CuAl3P2S2 (P-4m2)
functional: PBEsol
remark: doubtful
low-frequency dielectric constant: 10

RaHg2P2 (P-3m1)
functional: HSE06
average DOS within approximately ±0.2 eV of the Fermi level: 0.036 states/eV per atom

HfZrAg (Immm)
functional: r²SCAN
heat of formation: -0.1 eV atom⁻¹

Os2PO5 (I41/amd, tetragonal), uniaxial [001] strain of -3%
functional: r²SCAN
average DOS within approximately ±0.4 eV of the Fermi level: 0.114 states/eV per atom
uniaxial stress (+ tensile, − compressive): -4.262 GPa

PdRu6Sn4 (P3m1), at 3 GPa
functional: MACE-MPA-0 (machine-learned potential)
volume: 17 Å3/atom

CdZrF6 (P-31c, trigonal)
functional: HSE06
calculated minimum vertical band gap: 8.136 eV

Rb2VBr5 (I4mm, tetragonal)
functional: r²SCAN
volume: 37 Å3/atom

Fr2AsOF5 (I4mm, tetragonal), uniaxial [110] strain of -0.8%
functional: HISS
calculated minimum vertical band gap: 6.204 eV
reciprocal of the direction-averaged inverse hole effective mass: 2.623 m_e